Calculated properties

HSE06 with spin–orbit coupling predicts that hole carriers in epsilon-Bi2O3 has a Seebeck coefficient S at T = 300 K and doping concentration 1e+18 cm⁻³ of 525 μV K⁻¹, a Seebeck coefficient S at T = 300 K and doping concentration 1e+19 cm⁻³ of 329 μV K⁻¹, a Seebeck coefficient S at T = 300 K and doping concentration 1e+20 cm⁻³ of 151 μV K⁻¹ and a Seebeck coefficient S at T = 300 K and doping concentration 1e+21 cm⁻³ of 70 μV K⁻¹.
r2SCAN with spin–orbit coupling gives holes in AgGe2As3 [Cc] (remark: The undoped crystal's own electrons and holes change the coefficient by 10 μV/K or more up to 10²⁰ per cm³ at 300 K, up to 10²⁰ at 600 K and up to 10²¹ at 900 K, and the second set's often at heavier doping and lower temperature too. Those values, of which some even have their sign reversed, hang on the overlap, and on giving electrons and holes the same relaxation time. r2SCAN can close a real gap. HSE06 gives these bands no gap) a Seebeck coefficient S at T = 300 K and doping concentration 1e+18 cm⁻³ of 17 μV K⁻¹, a Seebeck coefficient S at T = 300 K and doping concentration 1e+19 cm⁻³ of 18 μV K⁻¹, a Seebeck coefficient S at T = 300 K and doping concentration 1e+20 cm⁻³ of 24 μV K⁻¹ and a Seebeck coefficient S at T = 300 K and doping concentration 1e+21 cm⁻³ of 20 μV K⁻¹.